{"compound": "organosilica glass (SiCOH) with equimolar CH3 and Si (model composition Si22C22O33H66)", "system": "one NO molecule, at one cell's lowest site, centred 2.72 Å from the nearest atom of the undisturbed glass, closest contact O to H 2.57 Å, at rest", "method": "r²SCAN+rVV10", "remark": "the glass is a bond-switching model; the search can miss sites where the gas takes an electron or reacts", "net molecular charge (Bader) [e]": -0.03, "molecular spin moment ratio μ_mol/μ_free": 0.99, "length of the intramolecular bond (r_intra) [Å]": 1.167, "maximum host-atom displacement [Å]": 0.35, "strain energy of the glass network [eV]": 0.02}